Calculated properties

AlN(0001), with three F for every four top Al atoms, Al atom (bonded to 3 Cl, and to 2 F of the surface) of intact adsorbed AlCl3, coverage 1.00 per nm² | PBEsol ΔSCF on r2SCAN+rVV10 geometries (remark: not checked against measurements; the slab has an unscreened polarization field; partly dissociated, with a bond stretched by over 18%; at best metastable, as a reacted form is lower; a bond of the surface opens) | Al 2p3/2 XPS peak shift in binding energy, referenced to Al with 3 bonded Cl neighbours in AlCl$_3$ vapour: -0.26 eV
bare alpha-Al$_2$O$_3$ (0001), surface Al atom (bonded to 3 O, and to F of the adsorbate; 0.4 Å above the adsorbate-free surface's top heavy atom) beside intact adsorbed SiF2, adsorption density 0.73 nm⁻² | PBEsol ΔSCF on r2SCAN+rVV10 geometries (remark: its lab check passed, but had no case like this; partly dissociated, with a bond stretched by over 18%; at best metastable, as a reacted form is lower) | aluminum 2p3/2 core-electron binding energy shift (ΔCEBE) from the same level in the substrate: 0.78 eV